- interstitial B defect in the near-interface region of model 2 of the SiO₂/Si(001) stack, 0.6 Å into the Si from interface 1, bonded to 2 O + 1 Si at charge +1, bonded to 2 O + 1 Si at charge -1: r2SCAN (remark: one site in one model; shallow levels aren't counted; includes a wider rearrangement of the stack) charge state of lowest formation energy with EF at the silicon valence band edge 1 e, equilibrium charge state at EF = EC in Si 0.00 e
- Sb on Si's site near the interface of Si4O5N2 on Si(001), 1.2 Å into the amorphous Si4O5N2 from interface 2, at a site bonded to 1 N + 3 O: TASK (remark: one site in one model; shallow levels aren't counted) charge state of lowest formation energy with EF at the silicon valence band edge 1 e, equilibrium charge state at EF = EC in Si -1 e